formula, symmetry, system, method, remark, result
Y2TaNbO8, "P1, no. 1", 1 + 1 superlattice, MACE-MPA-0 (machine-learned potential), -, E_f -3.26 eV atom⁻¹
Bi2ScFeO6, "R3, no. 146", 2 + 2 superlattice, DFT (PBE), -, E_f -1.74 eV atom⁻¹
WMoSe4, P-6m2, -, PBE+D3(BJ), -, E_f -0.62 eV atom⁻¹
MgI2, -, "sheet, two layers, parallel, I over I", PBE+D3(BJ), -, calculated band gap 3.53 eV
CoCuP4, "P-1, no. 2", -, DFT (PBEsol), doubtful: it includes the strain energy of another functional's geometry, E_f -0.28 eV atom⁻¹
LuSbN2F2, "P-4m2, no. 115", -, DFT (PBEsol), doubtful: it includes the strain energy of another functional's geometry, E_f -1.69 eV atom⁻¹
Ni2Pt2GeSi3, "Pm, no. 6", 2 + 2 superlattice, DFT (PBEsol), -, D_calc 10.06 g/cc; avg. NN distance r_NN 2.350 Å; a-axis lattice constant 5.865 Å; unit-cell edge length b 3.495 Å; cell parameter along the c axis 10.70 Å; cell angle beta (conventional cell) 90.06 deg
Pb2BiTaO6, "Amm2, no. 38", -, HSEsol, -, calculated band gap 2.35 eV
HfCoNi, "Imma, no. 74", 1 + 1 superlattice, PET-OMat-S (machine-learned potential), -, V/N 13.6 Å^3/atom
MnFeCo2Pd2Ni2, "Pmmm, no. 47", 1 + 1 superlattice, DFT (PBEsol), -, total magnetic moment per atom 1.39 μ_B/atom
tin carbide, "P6_3mc, no. 186", -, DFT (PBE), -, calculated band gap 0.71 eV
Zn2PI, P3m1, -, PET-OMat-S+D3(BJ) (machine-learned potential), -, V/N 25.2 Å^3/atom
InSbSe2Te, -, "nanosheet, two layers, parallel, Te over Se", DFT (r2SCAN), doubtful, ionization potential 5.88 eV
B2CTe, -, nanosheet, rev-vdW-DF2, -, E_f 0.82 eV atom⁻¹
Sr2HfTaO6, P4/mmm, 1 + 1 superlattice, DFT (PBEsol), -, V/N 13.4 Å^3/atom
hafnium diselenide, -, nanosheet, DFT-LDA, -, electron affinity 5.88 eV
TaHfVC2, "R3m, no. 160", -, DFT (PBE), doubtful, DOS near E_F (about ±0.4 eV) 0.396 states/eV per atom
zirconium mononitride, "P6_3/mmc, no. 194", -, TPSS, -, DOS near E_F (about ±0.4 eV) 0.270 states/eV per atom
CsSnClIBr, "Pmmm, no. 47", 2 + 2 superlattice, AM05, -, electron effective mass 0.96 m_e
Ga2TeSe, -, "nanosheet, two layers, parallel, Te over Se", DFT-LDA, -, interlayer binding energy E_b of the two sheets 0.092 J m⁻²
AgCu3Ni2AlSn, "Pmm2, no. 25", 2 + 2 superlattice, r2SCAN+rVV10, -, DOS near E_F (about ±0.4 eV) 0.433 states/eV per atom
MoSeTe, -, "sheet, two layers, turned 180°, Te over a hollow", DFT-LDA, doubtful, electron affinity 4.75 eV
Cd2MnNiS4, "P3m1, no. 156", 2 + 2 superlattice, AM05, -, DOS near E_F (about ±0.4 eV) 0.423 states/eV per atom; electron spin polarization in an energy window around E_F -20.94 %; largest local magnetic moment (spin contribution) 4.264 μ_B
HCdOCl, P63mc, -, DFT-LDA, -, electron effective mass 0.29 m_e